* BaSrAg2Se3 [Cm]: DFT-LDA (remark: doubtful: it includes the strain energy of another functional's geometry) formation energy referenced to the C2/m phases of Ba2Ag2Se3 and Sr2Ag2Se3 8.261 meV atom⁻¹